{"formula": "a free-standing (-111) film of 6 cation layers cut from monoclinic (P21/c) ZrO2", "case": "bare, doped with 1 Sr for Zr and 1 O vacancy per 44 Å² cell, dopants in the second cation layer", "xc": "r²SCAN on r²SCAN+rVV10 geometries", "remark": "not checked against measurements", "solution energy E_sol referenced to NaCl-type SrO and monoclinic ZrO2 [eV per Sr]": 1.168, "doping-induced change in the vacuum level difference (dopant-side surface minus opposite surface) [eV]": -0.17}
{"formula": "free-standing Hf0.5Zr0.5O2 slab (parent phase: tetragonal P42/nmc, orientation: (101), cation layers: 6)", "case": "indexed on a 3.6 × 3.6 × 5.2 Å cell, Hf and Zr in alternate planes, bare, doped with 1 Sr for Hf and 1 O vacancy per 45 Å² cell, dopants in the second cation layer", "xc": "LDA on r²SCAN+rVV10 geometries", "remark": "not checked against measurements; the doped film is only metastable", "solution energy E_sol referenced to NaCl-type SrO and monoclinic HfO2 [eV per Sr]": -0.829, "doping-induced change in the vacuum level difference (dopant-side surface minus opposite surface) [eV]": -0.87}